LAK with a full core hole on r²SCAN geometries predicts that an O atom (neighbours Ga at 1.79 Å (which has 4 O), Zn at 1.91 Å (4 O), Zn at 1.96 Å (4 O)) in low-density non-crystalline InGaZnO$_4$ (mass density 5.24 g/cm³) (pristine, quenched model 1, 1 eV broadening, energies calibrated against the measured ZnO peak) (remark: not checked against measurements; a learned potential made the glass) has a peak cross-section of the O K-edge absorption (1st of 2 peaks) of 0.96 Mb and a peak cross-section of the O K-edge absorption (2nd of 2 peaks) of 1.06 Mb.